Computed values

4H-SiC (P6_3mc, #186), S–S complex (S(C)–S(C)), 4H polytype, charge +1, spin 1/2, on the hexagonal site of C and the quasi-cubic site of C, about Cs symmetry, nucleus: S with 4 Si at 2.12 to 2.29 Å, part of the defect, 2.29 Å from the atom with the most spin by r²SCAN on HSE06 geometries => e²Qq/h of ³³S 4.22 MHz, atomic spin population (Voronoi partitioning) 0.018 electrons
α-quartz SiO2, Mg–S complex (Mg(Si)–S(O)), charge +1, spin 1/2, about C1 symmetry, nucleus: S with 1 O at 1.59 Å and 1 Si at 2.32 Å, part of the defect and with the most spin by PBEsol on HSE06 geometries (remark: this charge is never the stable one) => e²Qq/h of ³³S -37.1 MHz, atomic spin population (Voronoi partitioning) 0.609 electrons
wurtzite AlN (P63mc), S on N's site next to Si on Al's site, charge +1, spin 1/2, about Cs symmetry, nucleus: S with 3 Al at 2.23 to 2.27 Å and 1 Si at 2.30 Å, part of the defect, 2.3 Å from the atom with the most spin by r²SCAN on HSE06 geometries => e²Qq/h of ³³S -4.29 MHz, atomic spin population (Voronoi partitioning) 0.005 electrons
monoclinic HfO2 (P21/c), S on O's site next to interstitial Cu, charge 0, spin 1/2, on the O site with 3 Hf at a mean 2.08 Å, about C1 symmetry, nucleus: S with 1 Cu at 2.20 Å and 3 Hf at 2.42 to 2.54 Å, part of the defect, 2.2 Å from the atom with the most spin by r²SCAN on HSE06 geometries (remark: this charge is never the stable one) => e²Qq/h of ³³S -11.6 MHz, atomic spin population (Voronoi partitioning) 0.008 electrons
rutile SnO2, S substituting for O, charge +1, spin 1/2, about C2v symmetry, nucleus: S with 3 Sn at 2.36 to 2.40 Å, part of the defect and with the most spin by HSE06 (remark: this charge is never the stable one) => e²Qq/h of ³³S -32.4 MHz, EFG asymmetry parameter η 0.16, atomic spin population (Voronoi partitioning) 0.778 electrons, site-projected net spin of s character (PAW sphere) 0.018 electrons, Np↑ − Np↓ in the atom's PAW sphere 0.495 electrons, d-orbital spin population in the atom's PAW sphere -0.001 electrons
C (Fd-3m), S on C's site next to S on C's site, charge +1, spin 1/2, about C2h symmetry, nucleus: S with 3 C at 1.67 to 1.73 Å and 1 S at 1.70 Å, part of the defect and with the most spin, mean of 2 alike by DD-PBE0 on HSE06 geometries => e²Qq/h of ³³S 11.2 MHz, atomic spin population (Voronoi partitioning) 0.208 electrons
β-Ga2O3 (C2/m), Be on Ga's site next to S on O's site, charge 0, spin 1/2, on the Ga site with 4 O at a mean 1.84 Å and the O site with 3 Ga at a mean 1.91 Å, about Cs symmetry, nucleus: S with 1 Be at 2.17 Å and 2 Ga at 2.32 Å, part of the defect and with the most spin by PBEsol on HSE06 geometries (remark: this charge is never the stable one) => e²Qq/h of ³³S -28.7 MHz, atomic spin population (Voronoi partitioning) 0.604 electrons